First-principles data

Crystal; Space group; Case; Functional; Result
Hf2GaRbO6; P4/mmm; -; PBEsol; "density 7.042 g/cm³; mean distance to the nearest neighbour 2.063 Å; lattice constant a 5.955 Å; lattice constant c 4.043 Å; mean distance from the Ga site to its 4 nearest neighbours 1.914 Å"
Pb5S2Se2Te; C2/m; -; r2SCAN; "density 7.811 g/cm³; mean distance to the nearest neighbour 2.986 Å; lattice constant a 13.78 Å; lattice constant b 6.198 Å; lattice constant c 9.739 Å; β of the conventional cell 134.9 °"
Ag5Ni3; P2/m; -; r2SCAN; "density 10.15 g/cm³; mean distance to the nearest neighbour 2.558 Å; lattice constant a 6.924 Å; lattice constant b 2.764 Å; lattice constant c 6.984 Å; β of the conventional cell 118.8 °"
Ru2MoB4; Immm; -; PBEsol; "density 8.874 g/cm³; mean distance to the nearest neighbour 1.995 Å; lattice constant a 2.982 Å; lattice constant b 3.274 Å; lattice constant c 13.09 Å; mean distance from the Ru site to its 7 nearest neighbours 2.236 Å"
Mn5Si2Al; I4/mmm; -; PBEsol; "density 6.714 g/cm³; mean distance to the nearest neighbour 2.404 Å; lattice constant a 4.003 Å; lattice constant c 11.05 Å; mean distance from the Si site to its 12 nearest neighbours 2.527 Å"
Ni4ZrSb; F-43m; +1.2% (001) biaxial strain; PBEsol; "density 9.181 g/cm³; mean distance to the nearest neighbour 2.542 Å; shortest distance from Sb to its first shell of neighbours 2.805 Å; longest distance from Sb to its first shell of neighbours 2.974 Å; strain normal to the (001) plane -1.551 %"
Bi2ScBa3O9; P-3m1; -; r2SCAN; "density 7.295 g/cm³; mean distance to the nearest neighbour 2.297 Å; lattice constant a 6.020 Å; lattice constant c 7.389 Å; mean distance from the Bi site to its 6 nearest neighbours 2.143 Å"
InCuAg2S4; Aem2; -; r2SCAN; "density 4.940 g/cm³; mean distance to the nearest neighbour 2.366 Å; lattice constant a 7.997 Å; lattice constant b 7.887 Å; lattice constant c 11.13 Å"
SnGaPt4Y4; P4/mbm; -; r2SCAN; "density 10.20 g/cm³; mean distance to the nearest neighbour 2.846 Å; lattice constant a 7.681 Å; lattice constant c 7.310 Å"
Cd2V3O8; C2/m; -; r2SCAN; "density 5.476 g/cm³; mean distance to the nearest neighbour 1.917 Å; lattice constant a 10.98 Å; lattice constant b 6.097 Å; lattice constant c 4.896 Å; β of the conventional cell 110.7 °"
Cd7SSe5Te; R3m; -; r2SCAN; "density 6.816 g/cm³; mean distance to the nearest neighbour 2.833 Å; lattice constant a 4.033 Å; lattice constant c 69.60 Å; mean distance from the Cd site to its 6 nearest neighbours 2.859 Å"
Ba2TlNbO6; C2/m; -; HSE06; "density 7.505 g/cm³; mean distance to the nearest neighbour 2.157 Å; lattice constant a 10.27 Å; lattice constant b 5.929 Å; lattice constant c 5.955 Å; β of the conventional cell 125.4 °"